compound & symmetry & theory & result & experiment \\
\hline
LuOCl & P$\bar{3}$m1, no. 164 & r²SCAN+rVV10 & ρ 6.93 g/cm3; formation energy ΔE$_{cp}$ relative to the most competing phases -106 meV per atom; crystal binding energy relative to isolated atoms 6.37 eV atom⁻¹ & - \\
SrBaSbCl & Pnma, no. 62 & r²SCAN & total magnetic moment per atom 0.0 μ_B/atom & - \\
PaAg$_{2}$F$_{7}$ & C2/c, no. 15 & r²SCAN+rVV10 & ρ 7.33 g/cm3; formation energy ΔE$_{cp}$ relative to the most competing phases -63 meV per atom; crystal binding energy relative to isolated atoms 4.89 eV atom⁻¹ & - \\
CrVP & Pnma, no. 62 & GGA-PBE & formation energy -0.7 eV atom⁻¹ & - \\
ScLi$_{3}$S$_{3}$ & P6$_{3}$mc, no. 186 & r²SCAN & formation energy -1.7 eV atom⁻¹ & - \\
rhombohedral perovskite CeBaO$_{3}$ & - & r²SCAN & theoretical smallest direct gap 2.52 eV & CeBaO3 (Pnma): optical gap = 3.1 eV (powder, onset of absorption edge, air-annealed, optical transmission) \\
AlReMo$_{2}$Si$_{5}$ & I4mm, no. 107 & r²SCAN & total magnetic moment per atom 0.0 μ_B/atom & - \\
Ti$_{2}$HfO$_{6}$ & P4$_{2}$/mnm, no. 136 & r²SCAN+rVV10 & V/N 11 Å^3/atom & - \\